Simulation summary

monoclinic SrCa5S2Se4 [C2/m, No. 12]
functional: HSE06
remark: doubtful: it includes the strain energy of another functional's geometry
excess enthalpy over a mechanical mixture of Immm Sr3SSe2 and Immm Ca3SSe2: 8.106 meV/atom